{"compound": "Si36O75H6 model of amorphous SiO2 with a 1:6 OH-to-Si ratio", "system": "reaction Si-OH + H2S → Si-SH + H2O of one molecule with one Si-OH bond, one 1.61 Å bond chosen for a low-energy saddle point, first coordination shell 4 O around the attacked Si and 1 H + 1 Si around the leaving O, whose bond angle is 119°", "method": "PBE0-D3(BJ) on r2SCAN+rVV10 geometries", "remark": "barely checked against measurements; the glass is a bond-switching model; probably about 0.2 eV too low, to judge by coupled cluster on molecules; the highest of 2 saddles", "transition-state energy (relative to the free gas and the empty glass) [eV]": 1.23, "activation barrier (from the molecule's lowest state beside the bond) [eV]": 1.71}